Calculated properties

Formula	Symmetry	Case	Method	Remark	Result
3C-SiC	F-43m	Mo on Si's site, neutral, 2 unpaired electrons, 1e20 defects/cm³	r2SCAN + T-matrix and Boltzmann transport	this method missed its lab check; leaves out scattering by the defect's spin or reorientation	avg. phonon-defect relaxation rate 1/τ_def (f = 2 THz) 0.74 ns⁻¹; avg. phonon-defect relaxation rate 1/τ_def (f = 3 THz) 8.7 ns⁻¹; avg. phonon-defect relaxation rate 1/τ_def (f = 4 THz) 240 ns⁻¹; avg. phonon-defect relaxation rate 1/τ_def (f = 6 THz) 96 ns⁻¹; avg. phonon-defect relaxation rate 1/τ_def (f = 8 THz) 74 ns⁻¹; avg. phonon-defect relaxation rate 1/τ_def (f = 12 THz) 69 ns⁻¹
wurtzite AlN	P63mc	interstitial Mo, neutral, 1e20 defects/cm³	PBEsol (partly with r2SCAN force constants) + T-matrix and Boltzmann transport	the same calculation in r2SCAN missed its lab check; from a small supercell, whose images affect the defect strongly	avg. phonon-defect relaxation rate 1/τ_def (f = 2 THz) 2.2 ns⁻¹; avg. phonon-defect relaxation rate 1/τ_def (f = 3 THz) 13 ns⁻¹; avg. phonon-defect relaxation rate 1/τ_def (f = 4 THz) 47 ns⁻¹; avg. phonon-defect relaxation rate 1/τ_def (f = 6 THz) 180 ns⁻¹; avg. phonon-defect relaxation rate 1/τ_def (f = 8 THz) 180 ns⁻¹; avg. phonon-defect relaxation rate 1/τ_def (f = 12 THz) 210 ns⁻¹
β-Si3N4	P63/m, hexagonal	C replacing N, 1 × 10²⁰ cm⁻³ defects of charge -1 at the N(2c) site on the C_3 axis, excluding scattering by free carriers	PBEsol (partly with r2SCAN force constants) + T-matrix and Boltzmann transport	the same calculation in r2SCAN missed its lab check on dopants that give free carriers; the defect's scattering is probably a little low; the change in the bonds probably reaches beyond the atoms calculated; this method makes the pure crystal's conductivity far too high	avg. phonon-defect relaxation rate 1/τ_def (f = 2 THz) 0.14 ns⁻¹; avg. phonon-defect relaxation rate 1/τ_def (f = 3 THz) 0.90 ns⁻¹; avg. phonon-defect relaxation rate 1/τ_def (f = 4 THz) 2.0 ns⁻¹; avg. phonon-defect relaxation rate 1/τ_def (f = 6 THz) 16 ns⁻¹; avg. phonon-defect relaxation rate 1/τ_def (f = 8 THz) 26 ns⁻¹; avg. phonon-defect relaxation rate 1/τ_def (f = 12 THz) 19 ns⁻¹
cubic diamond (C)	-	Cl interstitial, defect charge -1, concentration 1e20 cm⁻³, carrier-phonon scattering not included	r2SCAN + T-matrix and Boltzmann transport	this method missed its lab check on dopants that give free carriers	avg. phonon-defect relaxation rate 1/τ_def (f = 4 THz) 0.66 ns⁻¹; avg. phonon-defect relaxation rate 1/τ_def (f = 6 THz) 6.5 ns⁻¹; avg. phonon-defect relaxation rate 1/τ_def (f = 8 THz) 200 ns⁻¹; avg. phonon-defect relaxation rate 1/τ_def (f = 12 THz) 160 ns⁻¹; avg. phonon-defect relaxation rate 1/τ_def (f = 16 THz) 160 ns⁻¹; avg. phonon-defect relaxation rate 1/τ_def (f = 24 THz) 150 ns⁻¹
Si	-	Zn interstitial, defect charge +1, spin moment 1 μ_B, 1×10²⁰ defects per cm³, phonon-electron scattering not included	HSE06 (partly with r2SCAN force constants) + T-matrix and Boltzmann transport	the same calculation in r2SCAN missed its lab check on dopants that give free carriers; leaves out scattering by the defect's spin or reorientation	avg. phonon-defect relaxation rate 1/τ_def (f = 1 THz) 0.21 ns⁻¹; avg. phonon-defect relaxation rate 1/τ_def (f = 1.5 THz) 1.7 ns⁻¹; avg. phonon-defect relaxation rate 1/τ_def (f = 2 THz) 14 ns⁻¹; avg. phonon-defect relaxation rate 1/τ_def (f = 3 THz) 210 ns⁻¹; avg. phonon-defect relaxation rate 1/τ_def (f = 4 THz) 94 ns⁻¹; avg. phonon-defect relaxation rate 1/τ_def (f = 6 THz) 120 ns⁻¹
aluminum antimonide AlSb	-	Ni interstitial, 1 × 10²⁰ neutral defects per cubic centimeter	HSE06 (partly with r2SCAN force constants) + T-matrix and Boltzmann transport	the same calculation in r2SCAN missed its lab check	avg. phonon-defect relaxation rate 1/τ_def (f = 0.5 THz) 0.029 ns⁻¹; avg. phonon-defect relaxation rate 1/τ_def (f = 1 THz) 0.77 ns⁻¹; avg. phonon-defect relaxation rate 1/τ_def (f = 1.5 THz) 12 ns⁻¹; avg. phonon-defect relaxation rate 1/τ_def (f = 2 THz) 53 ns⁻¹; avg. phonon-defect relaxation rate 1/τ_def (f = 3 THz) 51 ns⁻¹
monoclinic Ga2O3	-	N replacing O, 3-fold O site (bonded to 2 tetrahedral Ga), q = +1, off-site N, without phonon–carrier scattering, defect density 1e20 cm⁻³	HSE06 (partly with r2SCAN force constants) + T-matrix and Boltzmann transport	the same calculation in r2SCAN missed its lab check on dopants that give free carriers; the defect's scattering is probably a little low; the longest shear waves are probably too slow	avg. phonon-defect relaxation rate 1/τ_def (f = 1 THz) 0.16 ns⁻¹
zinc-blende GaAs	F-43m	Sb on Ga's site, charge +2, no free-carrier scattering, 1e20 defects/cm³	HSE06 (partly with r2SCAN force constants) + T-matrix and Boltzmann transport	the same calculation in r2SCAN missed its lab check on dopants that give free carriers; the defect's scattering is probably a little low; the change in the bonds probably reaches beyond the atoms calculated; from a small supercell, whose images affect the defect strongly	avg. phonon-defect relaxation rate 1/τ_def (f = 0.5 THz) 0.011 ns⁻¹; avg. phonon-defect relaxation rate 1/τ_def (f = 1 THz) 0.22 ns⁻¹; avg. phonon-defect relaxation rate 1/τ_def (f = 1.5 THz) 1.6 ns⁻¹; avg. phonon-defect relaxation rate 1/τ_def (f = 2 THz) 13 ns⁻¹; avg. phonon-defect relaxation rate 1/τ_def (f = 3 THz) 23 ns⁻¹; avg. phonon-defect relaxation rate 1/τ_def (f = 4 THz) 9.6 ns⁻¹
magnesium oxide MgO	-	Ag replacing Mg, defect charge -1, concentration 1e20 cm⁻³, carrier-phonon scattering not included	HSE06 (partly with r2SCAN force constants) + T-matrix and Boltzmann transport	the same calculation in r2SCAN missed its lab check on dopants that give free carriers; the defect's scattering is probably a little low	avg. phonon-defect relaxation rate 1/τ_def (f = 2 THz) 3.1 ns⁻¹; avg. phonon-defect relaxation rate 1/τ_def (f = 3 THz) 210 ns⁻¹; avg. phonon-defect relaxation rate 1/τ_def (f = 4 THz) 100 ns⁻¹; avg. phonon-defect relaxation rate 1/τ_def (f = 6 THz) 41 ns⁻¹; avg. phonon-defect relaxation rate 1/τ_def (f = 8 THz) 87 ns⁻¹; avg. phonon-defect relaxation rate 1/τ_def (f = 12 THz) 180 ns⁻¹
zinc-blende AlAs	F-43m	Cu on Al's site, charge -2, no free-carrier scattering, 1e20 defects/cm³	r2SCAN + T-matrix and Boltzmann transport	this method missed its lab check on dopants that give free carriers; the defect's scattering is probably a little low	avg. phonon-defect relaxation rate 1/τ_def (f = 0.5 THz) 0.010 ns⁻¹; avg. phonon-defect relaxation rate 1/τ_def (f = 1 THz) 0.23 ns⁻¹; avg. phonon-defect relaxation rate 1/τ_def (f = 1.5 THz) 2.5 ns⁻¹; avg. phonon-defect relaxation rate 1/τ_def (f = 2 THz) 45 ns⁻¹; avg. phonon-defect relaxation rate 1/τ_def (f = 3 THz) 65 ns⁻¹; avg. phonon-defect relaxation rate 1/τ_def (f = 4 THz) 62 ns⁻¹
zinc oxide ZnO	-	Se replacing O, 1 × 10²⁰ neutral defects per cubic centimeter	PBEsol (partly with r2SCAN force constants) + T-matrix and Boltzmann transport	the same calculation in r2SCAN missed its lab check	avg. phonon-defect relaxation rate 1/τ_def (f = 1.5 THz) 13 ns⁻¹; avg. phonon-defect relaxation rate 1/τ_def (f = 2 THz) 120 ns⁻¹; avg. phonon-defect relaxation rate 1/τ_def (f = 3 THz) 44 ns⁻¹; avg. phonon-defect relaxation rate 1/τ_def (f = 4 THz) 42 ns⁻¹
indium phosphide InP	-	Y replacing In, 1 × 10²⁰ neutral defects per cubic centimeter	HSE06 (partly with r2SCAN force constants) + T-matrix and Boltzmann transport	the same calculation in r2SCAN missed its lab check	avg. phonon-defect relaxation rate 1/τ_def (f = 0.5 THz) 0.094 ns⁻¹; avg. phonon-defect relaxation rate 1/τ_def (f = 1 THz) 2.2 ns⁻¹; avg. phonon-defect relaxation rate 1/τ_def (f = 1.5 THz) 25 ns⁻¹; avg. phonon-defect relaxation rate 1/τ_def (f = 2 THz) 41 ns⁻¹; avg. phonon-defect relaxation rate 1/τ_def (f = 3 THz) 11 ns⁻¹